{"compound": "NaCs2SbCl6 double perovskite", "method": "r2SCAN+rVV10", "ρ [g/cc]": 3.40, "decomposition energy (negative if stable) [meV/atom]": -4, "cohesive energy E_c [eV/atom]": 3.20}